Calculated properties

| Compound | System | Theory | Remark | (0/2−) defect level above the top of the valence band [eV] |
|---|---|---|---|---|
| O_i in amorphous InGaZnO4 generated with a cooling rate of 270 K/ps | at a site where it rests at charge 0 as a peroxide ion, with O bonded to Ga at 1.84 Å, Zn at 2.01 Å, and O bonded to In at 2.13 Å | r2SCAN | a learned potential made the glass; not checked against measurements, and a related check on crystals missed; one site in one model | 0.41 |